Simulation summary

monoclinic hafnium oxide (P2₁/c), Ta replacing Hf (Ta_Hf), overall spin moment 0 μB when the defect charge is +1, 1 μB when it is 0 / HSE06 (remark: such values missed their lab check) / E_rel (q = +1, from the q = 0 geometry) 0.89 eV / Huang–Rhys factor S for relaxation in charge state +1 from the geometry of charge state 0 15 / effective phonon frequency ħΩ for charge state +1 in the +1/0 configuration coordinate diagram 52 meV / E_rel (q = 0, from the q = +1 geometry) 0.85 eV / Huang–Rhys factor S for relaxation in charge state 0 from the geometry of charge state +1 15 / effective phonon frequency ħΩ for charge state 0 in the +1/0 configuration coordinate diagram 50 meV
clean Si(001)-2×1, calculated in a cell of four dimers, neutral C atom on Si's site, simulation cell of area 1.18 nm² / r2SCAN+rVV10 (remark: its k-points omit Γ, so the gap may be too wide) / highest occupied level of the slab (with C in the sixth atomic layer, relative to vacuum) -5.34 eV / lowest unoccupied level of the slab (with C in the sixth atomic layer, relative to vacuum) -4.87 eV / highest occupied level of the slab (with C in the ninth atomic layer, relative to vacuum) -5.34 eV / lowest unoccupied level of the slab (with C in the ninth atomic layer, relative to vacuum) -4.88 eV
Ga₂O₃ (amorphous), Ga atom (bonded to 5 O; 3.82 Å from the defect) at an O vacancy (charge +2; the missing O was bonded to 3 Ga; nearest metals Ga at 2.4 Å, Ga at 2.5 Å, Ga at 2.6 Å, Ga at 3.5 Å and Ga at 3.5 Å) / HSE06 on r2SCAN geometries (remark: such values missed their lab check; a learned potential made the glass; includes a lasting rearrangement of the glass) / C_Q (e²qQ/h) of ⁷¹Ga -15.3 MHz
elementary step RuH(PF₃)* + * → RuH* + PF₃* on Al-terminated RuAl(100) / r2SCAN+rVV10//rev-vdW-DF2 (remark: this method puts whole depositions too far uphill; an adsorbate has partly split) / energy change of the surface reaction, each species adsorbed on its own 0.74 eV
bond-breaking step MoO₂Cl₂* → MoOCl₂* + O* on oxygen-precovered molybdenum (110), 6.2 O nm⁻², A = 1.12 nm² / harmonic transition-state theory on rev-vdW-DF2 (remark: this method missed its lab check on clean surfaces' barriers; the layer rearranges into a higher form than its reference, and a lower one may exist; an adsorbed state may be short-lived) / log10 of the reverse rate coefficient in s⁻¹ per surface site at 300 °C, for unit coverages of the reacting species 7.6
gaseous ZrF2(NH2)⁻, anion of: amidodifluorozirconium / ωB97M-V//ωB97X-D3(BJ) / spin multiplicity of the ground state 1
silicon, Sc interstitial defect (Scᵢ), charge 0, spin 3/2, about Td symmetry, nucleus: Si with 4 Si at 2.34 to 2.35 Å, 4.54 Å from the atom with the most spin, mean of 12 alike / HSE06 (remark: the ground state is unsure; sensitive to the k-mesh) / net unpaired spin inside the atomic Voronoi polyhedron 0.017 electrons / PAW-sphere s spin population of the atom 0.002 electrons / p-orbital spin population in the atom's PAW sphere -0.002 electrons / atomic d spin population ρ_d (PAW sphere) 0.002 electrons
O interstitial defect in amorphous In₂O₃, peroxide dumbbell when relaxed at charge 0, O–In bonds of 2.16/2.22 Å at one end and 2.11/2.33/2.53 Å at the other / r2SCAN (remark: a learned potential made the glass; not checked against measurements, and a related check on crystals missed; a single hole may be bound too weakly; one site in one model) / charge-state transition level (-/0) under the CBM 0.17 eV / charge-state transition level (2-/-) under the CBM 0.35 eV / charge-state transition level (-/0) referenced to the VBM 0.91 eV / charge-state transition level (2-/-) referenced to the VBM 0.73 eV
titanium nitride (Fm3̄m), vacancy-assisted Al migration, substitutional on the Ti site, paired with V_Ti / optB86b-vdW on r2SCAN geometries (remark: the same calculation in r2SCAN missed its lab check) / activation energy for diffusion with a frozen-in vacancy concentration 3.69 eV
a-InGaZnO (In:Ga:Zn = 4:1:1), O atom (bonded to 3 In and 1 Zn; 3.44 Å from the defect) at an O vacancy (charge 0; the missing O was bonded to 3 In; nearest metals In at 1.5 Å, In at 1.9 Å, In at 2.9 Å, In at 3.5 Å and In at 3.7 Å) / LAK on r2SCAN geometries (remark: such values missed their lab check; a learned potential made the glass; the structure isn't a minimum in HSE06) / oxygen-17 quadrupolar coupling C_Q 1.71 MHz
CuAu-ordered GaAlAs2 (P-4m2), Mn on Ga's site, an ordered alloy / r2SCAN / net atomic charge of Mn from Bader analysis, defect charge state 0 0.95 e / net atomic charge of Mn from Bader analysis, defect charge state -1 0.95 e
α-quartz silica (P3₂21), Ga replacing Si (Ga_Si), charge 0, spin 1/2, about C1 symmetry, nucleus: O with 1 Si at 1.60 Å and 1 Ga at 1.77 Å, 2.79 Å from the atom with the most spin / DD-PBE0 on HSE06 geometries (remark: HSE06, which gave the structure, may spread the hole too far) / isotropic part of the ¹⁷O hyperfine tensor -7.53 MHz / ¹⁷O anisotropic hfi parameter (A∥ − a)/2 -3.71 MHz / eQV_zz/h at the ¹⁷O nucleus -5.14 MHz / net unpaired spin inside the atomic Voronoi polyhedron 0.018 electrons
atomic O adsorbed on Al/Ni-terminated NiAl(110) precovered with 8.5 CO per nm², A = 0.94 nm² / optB88-vdW//rev-vdW-DF2 (remark: the same calculation in rev-vdW-DF2 missed its lab check on clean surfaces; the surface itself rearranges) / formation energy referenced to gas-phase H₂O and H₂ -1.13 eV / weakening of adsorption relative to the clean surface (positive if weaker) -0.17 eV
two-atom system of uncharged V and Rh in free space, ΔE = E_pair − ΣE_atom, lowest electronic state identified / scalar-relativistic ωB97M-V (remark: not checked against measurements) / pair interaction energy at an interatomic distance of 1.2 Å 34.86 eV / pair interaction energy at an interatomic distance of 1.3 Å 18.89 eV / pair interaction energy at an interatomic distance of 1.4 Å 9.145 eV / pair interaction energy at an interatomic distance of 1.5 Å 3.408 eV / pair interaction energy at an interatomic distance of 1.6 Å 0.168 eV / pair interaction energy at an interatomic distance of 1.8 Å -2.369 eV
Ir(PF₃)₃* fragmentation step giving Ir(PF₃)₂* + PF₃* on an IrAl(110) slab with an Al/Ir mixed termination / optB88-vdW//rev-vdW-DF2 (remark: this method puts whole depositions too far uphill) / energy change of the surface reaction, each species adsorbed on its own -0.94 eV
single V atom on Se-deficient freestanding monolayer 1H-MoSe₂, one Se atom removed from the top surface, adsorption minimum, atom coming from beneath the sheet / r2SCAN+rVV10 / net Bader charge of V 0.97 e / Hirshfeld atomic spin moment, V 3.21 μB / total spin moment M_tot 5 μB / minimum V–Se distance 2.45 Å / minimum V–Mo distance 2.99 Å
scandium-doped HfO₂ in the polar Pca2_1 phase, Sc on 6.25% of cation sites with compensating V_O on 1.56% of O sites, at zero stress, single quasirandom Hf₃₀Sc₂O₆₃ supercell without domain walls, tensor axes: 1 long axis, 3 along P (P = 0 in fluorite) / PBEsol (remark: not checked against measurements) / piezoelectric charge constant d33 -1.8 pm/V / piezoelectric charge constant d31 -2.3 pm/V / piezoelectric charge constant d32 -1.9 pm/V / piezoelectric charge constant d15 -2.3 pm/V / piezoelectric charge constant d24 7.7 pm/V / clamped-film piezoelectric coefficient d33,f along c -3.10 pm/V
CH₃C(CH₂)O(ads) → CH₃C(CH)O(ads) + H(ads) on the Ru(0001) surface / harmonic transition-state theory on RPBE//rev-vdW-DF2 / log10 of the forward rate coefficient in s⁻¹ at 200 °C 12.3 / log10 of the forward rate coefficient in s⁻¹ at 300 °C 12.6 / log10 of the forward rate coefficient in s⁻¹ at 400 °C 12.7 / log10 of the reverse rate coefficient in s⁻¹ per surface site at 300 °C, for unit coverages of the reacting species 6.3
the gas-phase reaction Bi(SiH3)3 → Bi(SiH3)2 + SiH3 / ωB97M-V//PBE0-D3(BJ) in PySCF (remark: not checked against measurements) / enthalpy of bond dissociation at 298 K 222.5 kJ mol⁻¹
C at the Ir(111)/TiN(111) coincidence interface with N-terminated TiN, solute at its lowest-energy site, one per 1.02 nm², with TiN strained 0.8% and 0.8% to fit a 16:13 surface-cell match at 13.9° rotation / r2SCAN (remark: an idealized interface, with no sites tried inside the TiN) / distance from the C solute to the nearest Ir atom 1.89 Å / distance from the C solute to the nearest N atom 2.59 Å / net Bader charge of the C solute -0.34 e / C solute Voronoi volume 13.7 Å^3
gas-phase reaction Co(EtCp)2 + H2 → Co(EtCp)H + EtCpH / ωB97M(2)//PBE0-D3(BJ) (remark: not checked against measurements; the functionals disagree widely; far from the other functionals; a ground state's spin is unsure) / reaction enthalpy at 298 K 296.1 kJ mol⁻¹
gaseous Ti(MeCp)Cl3, name: trichloro(methylcyclopentadienyl)titanium / binary-encounter-Bethe (BEB) theory on Hartree-Fock orbitals with an ωB97M-V threshold (remark: not checked against measurements; Hartree-Fock's electronic state may differ from DFT's) / total electron ionization (EI) cross-section maximum 24.3 Å² / electron energy at the ionization cross section maximum 75 eV
OH-terminated MgO(111) with a bridging OH density of 13.1 nm⁻², C atom (in C6H6N; bonded to N and 2 C) of the adsorbed product of the step OH* + aniline → NHPh* + H2O, at a coverage of 1.09/nm² / r2SCAN on r2SCAN+rVV10 geometries (remark: the product may have lower forms) / Q_Bader of C (ground state) 0.54 e / final-state Bader charge of C, including the core-hole charge -0.81 e / gain in QTAIM electron population of the adsorbate due to the core hole (exaggerates the charge transfer) 0.13
F_O in amorphous In-Ga-Zn-O (In:Ga:Zn = 3:2:1), on the oxygen site formerly bound to gallium at 1.91 Å, indium at 2.17 and 2.21 Å and zinc at 2.24 Å / HSE06 (remark: a learned potential made the glass; not checked against measurements; one site in one model) / ΔE_rxn of O vacancy filling (½F₂ reference, charge 0 → +1, E_F = E_C, negative when favored) -4.89 eV / ΔE_rxn of O vacancy filling (½F₂ reference, charge +2 → +1, E_F = E_C, negative when favored) -4.05 eV
amorphous WO₃, OH coverage 4.1 nm⁻² (native WOx model), reaction AcOH → OAc* + H* (by O-H scission; AcOH = acetic acid), supercell area of 1.46 nm² / optB88-vdW//r2SCAN+rVV10 (remark: not checked against measurements; one patch of a glass that a learned potential made) / reaction energy from the separated reactants to the adsorbed products -0.88 eV
oxidation of the Ge–H bond in the germanium cluster model GeH(GeH₃)(OH)-H by HO₂⁻ in water, reactants plus 3 explicit H2O, etchant conc. 1 M, multistep oxidative route / ωB97M-V/C-PCM//B3LYP-D4 (remark: this method missed its lab check; the change with temperature is unreliable; probably too high, as this functional overestimates saddles with a long O-O bond; ωB97M-V's barriers for Ge and SiGe are far above those from measured etch rates) / log10 of the per-bond transition state theory rate in s⁻¹ at 80 °C in 1 M etchant -4.6
bare Cu(111), C atom (bonded to H, 2 C and Co; one of 5 alike) of intact adsorbed CoCp(CO)2, coverage 1.14 per nm² / r2SCAN ΔSCF on r2SCAN+rVV10 geometries (remark: its lab check passed, but had no case like this) / C 1s core-electron binding energy (CEBE) from E_F on a scale anchored to one measured line 284.45 eV
KNi₂In₉ (P6/mmm), DFT-r2SCAN optimised crystal structure / r2SCAN + Boltzmann transport with a constant mean free path (remark: this method missed its lab check; a component's sign depends on the scattering that is assumed; the bands' parts of the mean Hall coefficient nearly cancel, so unequal scattering could change even its sign) / ordinary R_H (B ∥ a, B → 0, 295 K) 1.33 ×10⁻¹⁰ m³/C / initial slope dρ_H/dB of the ordinary Hall resistivity at 295 K for B ∥ c (negative if electron-like) -0.732 ×10⁻¹⁰ m³/C / orientationally averaged weak-field ordinary Hall coefficient at 295 K 0.642 ×10⁻¹⁰ m³/C
ZnO (wurtzite), Ga content 4.17% of cation sites, compensating cation vacancies 2.08% of cation sites, zero external stress, random alloy modelled by one Zn₄₅Ga₂O₄₈ SQS / PBEsol (remark: the same calculation in r2SCAN+rVV10 missed its lab check) / ε_∞ perpendicular to c 5.15 / ε_∞,∥ 5.19
elementary step Ta(NH₂)I* → Ta(NH)I* + H* on the N-terminated (101̄1) surface of ε-phase TaN / optB88-vdW//rev-vdW-DF2 (remark: this method puts whole depositions too far uphill) / energy change of the surface reaction, each species adsorbed on its own -1.07 eV
polar Pca2₁ phase of Hf₀.₅Zr₀.₅O₂ with 6.25 cat.% Ge, (001) film, equibiaxial strain -2%, one SQS realization, cell contents Hf₁₅Zr₁₅Ge₂O₆₄ / HSE06 on r2SCAN+rVV10 geometries (remark: not checked against measurements) / calculated electronic band gap (counting any defect levels) 5.5 eV
Dy2O3 (Ia-3), W on Dy's site, on the 8a site with 6 O neighbours at a mean 2.28 Å / r2SCAN with HSE06 band edges (remark: such peaks were too low in GaN) / emission peak energy for radiative hole capture in charge state +2 1.68 eV